Computed values

formula, symmetry, functional, result
tetragonal La-Mg-In compound La₃Mg₂In, "P4/mmm, No. 123", DFT (r2SCAN), "electrons per atom (filled shells, La 5d) 2.5; band centre from the Fermi level (filled shells, La 5d) -1.20 eV; electrons per atom (filled shells, La 4f) 0.1; band centre from the Fermi level (filled shells, La 4f) -0.70 eV; electrons per atom (filled shells, In 5s) 1.2; band centre from the Fermi level (filled shells, In 5s) -5.36 eV"
rhombohedral nickel titanium telluride (NiTi₃Te₆), "R3̄, No. 148", DFT (r2SCAN), states at the Fermi level 0.44 per eV per atom